Simulation summary

Within r2SCAN, ZrPt2In7 [I4/mmm] is found to have a magnetic moment per atom of 0.00 μ_B/atom.